Calculated properties

Calculations on the (110) surface of Ge (Ia-3) (7.4 Å film, hydrogen-capped) with r²SCAN yield a surface energy referenced to the bulk and molecular H2 of 0.324 J/m^2. With PBE+D3(BJ), we obtain for a sheet of SnGeS2Se2 (Pm) (4 layers) (remark: doubtful) an E_vac − EF of 5.3 eV. Calculations on copper on the rhodium site in RuRhAl2 (P4/mmm, tetragonal) (on 1 of 8 sublattice sites) with PBE yield a DOS within ~0.4 eV of EF of 0.322 states/eV per atom. Calculations on Ge2Bi2Te5 (Cm, monoclinic) with PBEsol (remark: doubtful: the gap is so narrow that the bands may be inverted) yield a directional harmonic mean hole mass ⟨1/mh*⟩⁻¹ of 0.168 m_e. In the lab, ZrO2 (monoclinic, P21/c) shows a mean surface energy of 3.4 J/m² (surface enthalpy, anhydrous surface, averaged over facets, calorimetry on nanoparticles). Calculations on the (010) surface of monoclinic ZrO2 (P21/c) (5.2 Å film) with MACE-MPA-0 (machine-learned potential) yield a surface energy per unit area of 2.1 J/m^2. Calculations on ordered Si1.5Ge0.5C (C2221, orthorhombic) with PET-OMAD-S (machine-learned potential) yield a V/N of 13 Å³/atom. With HSE06@PBE, we obtain for a sheet of SnPtS4 (P2/m) (2 layers) an ionisation energy of 6.7 eV. Calculations on N substituting for H in V2H (I41/amd) (12.5% N) with r²SCAN yield a unit cell dimension a of 5.882 Å, a unit-cell parameter c of 6.695 Å, a mean distance between the dopant and its 2 nearest neighbours of 1.907 Å and a ΔV_atom/V_atom of 1.386 %. With r2SCAN+rVV10, we obtain for a neutral arsenic vacancy in Pb2Pd3As (R-3m, rhombohedral) (supercell of 24 atoms) a DOS within ~0.4 eV of EF of 0.433 states/eV per atom. Calculations on the InAl2BP4 (11-20) surface (P3m1, trigonal) (t_film = 9.4 Å) with r²SCAN yield an ionisation energy of 5.2 eV. Experiment gives BaO (Fm-3m) an electron affinity of 1 eV (single crystal, approximate value, optical). Calculations on the rock-salt barium oxide (110) surface (Fm-3m, cubic) (t_film = 7.9 Å) with PBE+D4 yield an electron affinity χ of 1.1 eV. With LDA, we obtain for the CoPtSi4 (11-20) surface (R-3m, rhombohedral) (t_film = 3.9 Å) (remark: doubtful: it includes the strain energy of another functional's geometry) a surface energy per unit area of 1.7 J/m^2.